LDA run on In2GaAlN4 in Pm, -1% uniaxial strain along [010] finished: directionally averaged hole effective mass (harmonic mean) = 0.351 m_0, elastic strain energy = 0.808 meV atom⁻¹, uniaxial stress σ (positive in tension) = -2.002 GPa
PBE+D3(BJ) run on Sn3GeSi2N8 in Pm, #6, under biaxial strain of -0.8% in the (010) plane (remark: doubtful) finished: directionally averaged hole effective mass (harmonic mean) = 2.087 m_0
PBE+D3(BJ) run on Mo4SSe7 in P3m1, #156, +1.6% biaxial (0001) strain at constant perpendicular cell length finished: directionally averaged hole effective mass (harmonic mean) = 0.964 m_0, elastic strain energy = 6.660 meV atom⁻¹, avg. in-plane stress (+ = tension) = 3.501 GPa
AM05 run on CaB2SnO6 in R-3, #148, under 8 GPa (remark: doubtful) finished: directionally averaged hole effective mass (harmonic mean) = 2.574 m_0
PBEsol run on ZrTiSnSe6, two-dimensional (2D) nanosheet, in-plane strain: +1.2%, biaxial (remark: doubtful: the gap is so narrow that the bands may be inverted) finished: directionally averaged hole effective mass (harmonic mean) = 0.281 m_0
PBEsol run on BaFe2TiO6 in R3 finished: directionally averaged hole effective mass (harmonic mean) = 1.647 m_0, maximum local spin moment = 3.614 Bohr magnetons
PBE run on LiAlTi2O6 in Pmm2, #25, using the LiAlZr2O6 cell parameters (remark: doubtful: the cells may differ in a second way, such as a distortion that only some of them made, so their differences needn't come from the stated change) finished: directionally averaged hole effective mass (harmonic mean) = 2.090 m_0
PBE run on chalcopyrite AgAlTe2, under biaxial strain of +0.8% in the (001) plane finished: directionally averaged hole effective mass (harmonic mean) = 0.246 m_0, elastic strain energy = 0.563 meV atom⁻¹, avg. in-plane stress (+ = tension) = 0.358 GPa
PBEsol run on HgAl2Te4 in I-4, #82 finished: directionally averaged hole effective mass (harmonic mean) = 0.237 m_0
PBEsol run on ZrSi2O6 in C2, #5 finished: directionally averaged hole effective mass (harmonic mean) = 3.810 m_0
revTPSS run on InGa3Al2As6 in Cm, #8 finished: directionally averaged hole effective mass (harmonic mean) = 0.162 m_0
PBE run on Tl3SbTe3 in R3m, #160, +4.5% shear, axes [1-100] and [0001] finished: directionally averaged hole effective mass (harmonic mean) = 0.418 m_0, elastic strain energy = 0.658 meV atom⁻¹, shearing stress = 0.155 GPa
vdW-DF-C09 run on AlGaHfMoO8 in Cm, #8, under biaxial strain of -2.4% in the (010) plane (remark: doubtful) finished: directionally averaged hole effective mass (harmonic mean) = 7.620 m_0
r2SCAN run on Ruddlesden–Popper Ca3Mn2O7 in Cmc2_1, #36 finished: directionally averaged hole effective mass (harmonic mean) = 2.755 m_0, maximum local spin moment = 2.759 Bohr magnetons
PBE run on ilmenite MgTiO3 (remark: doubtful) finished: directionally averaged hole effective mass (harmonic mean) = 2.375 m_0
LAK run on BaPbTiSnO6 in Ama2, #40 (remark: doubtful) finished: directionally averaged hole effective mass (harmonic mean) = 1.423 m_0